First-principles data

[ωB97X-D3(BJ)] abstraction reaction F + Rh(Me-amd)(CO)2 → HF + Rh(CH3NC(CH3)NCH2)(CO)2 (gas phase), Me-amd: N,N'-dimethylacetamidinate: q_Hirshfeld(Rh) in product 1 = 0.19 e, r_F–H (new bond in product 2) = 0.93 Å, BO_Mayer(F–H) of the new bond in product 2 = 0.97, q(F) (Hirshfeld, second product) = -0.22 e